Computed values

When VCs<sub>3</sub>Se<sub>4</sub> [I-43m] is calculated with PBE, the volume is 41.3 Å³ per atom.

When ThYNaS<sub>4</sub> [I2<sub>1</sub>2<sub>1</sub>2<sub>1</sub>] (no spin) is calculated with r2SCAN, the density is 5.16 g/cm³ and the cohesive energy is 5.43 eV/atom.

We ran r2SCAN on Cs2ThF6 [Fm-3m] and found that its formation energy is -3.70 eV per atom.

When CoMg<sub>4</sub>O<sub>5</sub> [I4/m] is calculated with r2SCAN, the formation energy is -2.59 eV per atom.